| crystal | space group | theory | crystal density [g/cc] | formation energy with respect to competing phases [meV per atom] | cohesive energy per atom [eV/atom] |
|---|---|---|---|---|---|
| NaZnGaF6 | Pc, no. 7 | r²SCAN | 4.15 | 21 | 4.02 |